Formula & Case & Functional & Mean length of the bonds involved in the stretch [Å] \\
\hline
SiO2(101) (α-cristobalite, 4.9 single silanols/nm²) & band of the O-H stretch of hydrogen-bonded OH bonded to Si (one mode per cell) at the reacting site before the step B-O-H* + Hf(NMe2)4 → B-O-Hf(NMe2)3* + HNMe2 (earlier: BCl3 binds at O-H and loses Cl as HCl, then H2O replaces the grafted group's Cl with OH, releasing HCl (twice)), slab model with a cell area of 1.6 nm² & PBEsol & 0.987 \\